When SrGeBi (Cmcm) is calculated with r²SCAN+rVV10, the reflectance dip wavelength is 510 nm and the reflectance at the dip is 41 %.
When La2Ag4Ga3Al (P-4m2) is calculated with r2SCAN, the absorptive part of the interband relative permittivity at 0.5 eV is 58, the absorptive part of the interband relative permittivity at 0.75 eV is 38, the absorptive part of the interband relative permittivity at 1 eV is 26, the absorptive part of the interband relative permittivity at 1.25 eV is 21, the absorptive part of the interband relative permittivity at 1.5 eV is 18 and the absorptive part of the interband relative permittivity at 2 eV is 15.
We ran r2SCAN on ScZrIr (Pnma) and found that its atomic volume is 20.3 Å³ per atom.
When Zr4C2Se (R-3m) is calculated with r2SCAN, the dNN(Zr–C) is 2.30 Å and the dNN(Zr–Se) is 2.80 Å.
When Rb3CaCu2F9 (C2) is calculated with r²SCAN+U, the magnetic moment per atom is 0.00 Bohr magnetons per atom.
We ran r2SCAN on Y5ZrIr6 (Immm) and found that its Re(ε) at 633 nm is -6.7 and its imaginary part of the dielectric constant at a wavelength of 633 nm is 12.
When Mg3Rh2AuIn3 (P-62m) is calculated with r2SCAN, the unscreened plasma frequency is 4.33 eV, the Fermi velocity vF (rms) is 5.71 ×10⁵ m/s, the ρλ is 16.6 ×10⁻¹⁶ Ω m², the minimum plasma frequency is 3.79 eV, the ωp,max is 4.58 eV and the resistivity–mean free path product along the best axis is 16.0 ×10⁻¹⁶ Ω m².
When Sr2IrN (P4/mmm) is calculated with r²SCAN+rVV10, the computed Eg^SOC is 0.00 eV.
When BaHfSe3 (P6_3/mmc) is calculated with r²SCAN+rVV10, the absolute value of eQV_zz/h at the hafnium nucleus is 1064 MHz, the maximum hafnium nuclear quadrupole resonance (NQR) frequency is 228 MHz, the electric field gradient Vzz at Se is -3.64 ×10²¹ V/m² and the EFG asymmetry parameter η at the Se site is 0.29.
We ran r2SCAN on SrLa2ThN4 (Fmm2) and found that its ΔEf is -1.51 eV per atom.
We ran r²SCAN+rVV10 shifted to the HSE06 gap on Ca3SnTe4 (Cmmm) and found that its refractive index na at 589 nm is 3.30, its refractive index nb at 589 nm is 3.23 and its real part of the refractive index for E ∥ c at 589 nm is 3.37.
We ran r²SCAN+rVV10 shifted to the HSE06 gap on KTlGeSeS2 (P-1) and found that its computed absorption onset relative to the band gap is 0.40 eV, its direct-transition absorption onset at α = 10 × 10⁴ cm⁻¹ is 3.08 eV, its coefficient of direct absorption for 589 nm light is 0.00 per μm and its ideal solar cell efficiency η (thickness L = 0.5 μm, direct absorption) is 6.6 %.